Computed values

According to rev-vdW-DF2, SiHCH3(ads) → SiCH3(ads) + H(ads) on C54-TiSi2(131) (Si/Ti termination, a < b < c) (remark: this method missed its lab check) has an activation barrier from the adsorbed reactant of 0.32 eV.

At the HSE06 ΔSCF on r²SCAN+rVV10 geometries level, an F atom (in F4W; bonded to W) of the adsorbed product of the step O-H* + O-WF5* → (O)2WF4* + HF (earlier: WF6 binds at O-H and loses F as HF) on amorphous InGaZnO<sub>4</sub> with a surface OH density of 6.9 nm⁻² (adsorption density 0.86 nm⁻²) (remark: not checked against measurements; one small patch, and a learned potential made the glass; the surface is metastable, as it has a lower form; the product may have lower forms; less sure, as electrons probably drifted into a level that the hole pulls down) shows a core-level F 1s binding-energy shift (relative to F bonded to W in gaseous WF6) of -2.77 eV.

At the r2SCAN level, a single F atom inserted into amorphous Ta<sub>36</sub>Si<sub>14</sub>N<sub>50</sub> (averaged over cells) (remark: not checked against measurements; a cell of the glass isn't fully settled; the settled glass's own saddles weren't calculated, which makes the barrier unsure; a most stable site has a host atom moved to another place, and a lower one may have been missed; a learned potential made the glass) shows a zero-point correction to the activation energy of diffusion of 0.00 eV.

According to RPBE, Ar at the hcp Ru Σ7 (21-30)[0001] symmetric tilt GB (1 solute atom per 0.61 nm²) (remark: only its sign in r2SCAN was checked against measurements; the host has moments that may be an artifact) has a Rice-Wang change in the work of separation per solute atom (negative if embrittling) (solute at its most stable site on either fracture surface) of -6.10 eV.

According to r²SCAN+rVV10, the 6-cation-layer rutile (P42/mnm) TiO<sub>2</sub>(110) slab in vacuum (2×1 cell, bare, 2 Ga_Ti + 1 V_O per 38 Å² cell, dopants in the second cation layer) (remark: not checked against measurements; the k-mesh can miss a band edge) has an ionisation energy (face near the dopants) of 8.05 eV, an ionisation energy (far face) of 7.65 eV, an electron affinity (face near the dopants) of 5.71 eV, an electron affinity (far face) of 5.30 eV and a theoretical band gap (counting any surface states) of 2.4 eV.

At the HSE06+rVV10 on r²SCAN+rVV10 geometries level, one In atom adsorbed on 6% biaxially tensile-strained free-standing monolayer h-BN with a single B vacancy (remark: the same calculation in r2SCAN+rVV10 missed its lab check) shows a binding energy (at its deepest site, against the free atom, positive if bound) of 7.56 eV, an energy relative to the free atom (at the transition state for passing through) of -7.56 eV, an energy relative to an adatom on the pristine sheet (at its deepest site) of -7.20 eV and an energy relative to an adatom on the pristine sheet (at the transition state for passing through) of -7.21 eV.

According to r²SCAN with HSE06 band edges, Ti incorporated on the In sublattice in InAlP<sub>2</sub> [P-4m2] (chemical potentials referenced to the elemental phases) (remark: not checked against measurements) has a formation energy with Fermi level in mid gap of -0.10 eV and a most stable charge with Fermi level in mid gap of 0.00 e.

At the PW6B95-D3(BJ)//ωB97X-D3(BJ) level, the protolytic elimination of CH<sub>4</sub> from Pt(CH<sub>3</sub>)(OH)(CO)<sub>2</sub> + H<sub>2</sub>O to form Pt(OH)<sub>2</sub>(CO)<sub>2</sub> in the gas phase (remark: the same calculation in ωB97M-V missed its lab check on transition metals' reaction enthalpies) shows a reaction enthalpy at 298 K of 0.8 kJ/mol.